First-principles data

* Gd2O7Si2 (010) (space group P21/c, monoclinic), slab thickness = 16.5 Å: r2SCAN maximum local spin moment 6.921 μ_B
* Ga2NTa4 (100) (space group Pbam, orthorhombic), slab thickness = 7.2 Å: HSE06 DOS within ~0.2 eV of EF 0.498 states/eV per atom
* PS2SeZn, neutral Se-on-S antisite (SeS) in a sheet, supercell of 30 atoms: SCAN CBM depth below vacuum 3.70 eV
* Ba3H8Ni2Sr (space group Amm2, orthorhombic): r2SCAN electron effective mass 0.55 m0
* MoTa2W4 (space group R-3m, rhombohedral), Mn substitutional on W (MnW) (next to 3 Mo, 4 Ta and 7 W), 1 of 16 replaced: PET-OMat-S (machine-learned potential) ΔE_sub 0.34 eV
* GaLiO2 (space group I-42d, tetragonal), neutral Li vacancy (VLi), supercell of 32 atoms: PBEsol total spin moment ms of the cell 1 μ_B, maximum local spin moment 0.210 μ_B
* Ba2BO3Br (space group P-3m1), Al substituting for B, 1 in 6: GW (G0W0 from r2SCAN) calculated widest DOS gap near the Fermi level EF 4.869 eV, calculated energy gap between occupied and unoccupied states 4.869 eV
* Cd3S2Se (space group Cc, monoclinic): PBEsol ΔHf -0.60 eV/atom
* antifluorite Mg2Si: PBEsol calculated energy gap between occupied and unoccupied states 0.115 eV, calculated widest DOS gap near the Fermi level EF 0.235 eV; vs lab value: band gap 0.77 eV (antifluorite, 0 K, indirect)
* Al5PSb4 (space group I-4), neutral Sb vacancy, 40-atom cell: HSE06 (remark: doubtful: a missing or small moment may come from starting with too little spin, or none) calculated energy gap between occupied and unoccupied states 0.000 eV
* Sr3Pt4Zn4 (space group C2/m): PBEsol DOS within ~0.4 eV of EF 0.350 states/eV per atom
* AsNb2P (space group C2, monoclinic), C substitutional on P (CP) (site 2 of 2), 1 of 9 replaced: r2SCAN+SOC calculated energy gap between occupied and unoccupied states 0.000 eV
* Co5Pd (space group P4/mmm): SevenNet-l3i5 (machine-learned potential) lowest ω_opt(Γ) (< 0 if imaginary) 92.08 cm^-1
* La2Pt3Zn4In (space group P-4m2), neutral In-on-Zn antisite (site 2 of 3), 30-atom cell: r2SCAN average outward relaxation of the first-neighbor shell around the defect 0.062 Å, maximum atomic displacement in the host lattice 0.107 Å
* Cu4In3Sn (space group Pmm2, orthorhombic), neutral Cu vacancy (VCu) (next to 2 Cu, 3 In and 4 Sn), supercell of 32 atoms: PBEsol DOS within ~0.4 eV of EF 0.326 states/eV per atom
* AuCo3Sb12 (space group R-3, rhombohedral), neutral Au-on-Sb antisite (AuSb) (next to 2 Co), supercell of 32 atoms: LDA DOS within ~0.4 eV of EF 0.379 states/eV per atom
* SbY2, (001) thin film, about 8 Å thick, with lutetium in place of the outermost yttrium: HSE06 calculated E_gap 0.00 eV
* Fe5MnNi6 (space group Cm, monoclinic): r2SCAN magnetic moment per atom 1.85 μB/atom
* Ni2Si2Zr (100) (space group I4/mmm, tetragonal), slab thickness = 11.2 Å: vdW-DF-cx DOS within ~0.2 eV of EF 0.762 states/eV per atom
* Ag3Te (0001) (space group P63/mmc, hexagonal), slab thickness = 9.5 Å: optB86b-vdW DOS within ~0.2 eV of EF 0.238 states/eV per atom
* MoPt2Se8V (space group P2, monoclinic): vdW-DF-cx magnetic moment per atom 0.08 μB/atom
* Al6Ge2Rh (10-10) (space group P-62m, hexagonal), slab thickness = 11.6 Å: HSE06 WF 3.75 eV
* Ta2Nb5 (space group C2/m), neutral Ta vacancy, 28-atom cell: HSE06 DOS within ~0.4 eV of EF 1.086 states/eV per atom
* Fe11Si (space group Cmmm, orthorhombic): LDA DOS within ~0.4 eV of EF 0.999 states/eV per atom, spin polarization near the Fermi level 19.81 %, maximum local spin moment 2.233 μ_B
* GaGeLaRh2 (space group I4mm, tetragonal), Al substitutional on Ga (AlGa), 1 of 5 replaced: r2SCAN DOS within ~0.4 eV of EF 0.476 states/eV per atom
* Rh, (0001) film, about 13 Å thick, with Pd for the outermost Rh: LDA WF 5.49 eV
* CrSe8Ta3 (space group P-6m2, hexagonal), Sb substitutional on Ta (SbTa) (site 2 of 2), 1 of 9 replaced: PBEsol+DMFT (remark: not the ground state) largest local d moment surviving at long times in the paramagnet 2.680 μ_B, maximum short-time (τ = 0) d-shell moment 3.088 μ_B
* MnMoP2 (11-20) (space group P63/mmc, hexagonal), slab thickness = 8.0 Å: PBEsol+DMFT largest local d moment surviving at long times in the paramagnet 1.142 μ_B, maximum short-time (τ = 0) d-shell moment 2.093 μ_B, m*/m_band 1.865
* AuScSi (11-20) (space group P-6m2, hexagonal), slab thickness = 4.2 Å: v2-sregTM calculated E_gap 0.00 eV
* Ba3Mn3Zn3Se8S (space group P1), middle pair: r2SCAN (remark: not the ground state) calculated widest DOS gap near the Fermi level EF 1.323 eV, calculated energy gap between occupied and unoccupied states 1.323 eV
* AgAuCaIn (110) (space group F-43m, cubic), slab thickness = 7.3 Å: SG4 WF 3.41 eV
* CrNb3 (space group Fm-3m, cubic): LDA DOS within ~0.2 eV of EF 1.277 states/eV per atom, mean Fermi velocity ⟨vF⟩ 4.805 10⁵ m/s